Formula & Space group & Functional & Linear dichroism of the Cl K edge [Mb] & Depth of the Cl K edge's first peak under the conduction band by the Bethe-Salpeter equation [eV] \\
\hline
DyICl2 & C2/m & BSE on r2SCAN & 0.08 & 1.5 \\